DFT results

Formula	Symmetry	Case	Method	DOS within ~0.4 eV of E_F [states/eV per atom]
Ta4IrAg3Al4	No. 38	10 GPa	DFT-r2SCAN	0.496